| crystal | symmetry | system | theory | result |
|---|---|---|---|---|
| Al₄CaON₄ | R3m | temperature: 300 | Boltzmann equation in PET-MAD, on a structure that the potential relaxed and DFT didn't | average lattice thermal conductivity at 300 K from the Boltzmann transport equation with a machine-learned potential 58.82 W m⁻¹ K⁻¹; phonon thermal conductivity in the direction of highest conductivity at 300 K from Boltzmann transport calculations with an ML potential 73.38 W m⁻¹ K⁻¹; lattice thermal conductivity along the least conductive direction at 300 K (BTE, machine-learned potential) 29.71 W m⁻¹ K⁻¹; MLIP-based Boltzmann-transport lattice thermal conductivity anisotropy (highest/lowest direction) at 300 K 2.47; direction-averaged LTC in the isotopically pure limit at 300 K (MLP-based phonon BTE) 59.53 W m⁻¹ K⁻¹; mean ratio of phonon linewidth to phonon frequency at 300 K from the Boltzmann equation with MLIP force constants 0.40 % |
| Co-Cu-Ga compound CoCu₆Ga₃ | P4/mmm | (001)-oriented surface | r²SCAN | E_surf 1.6 J/m² |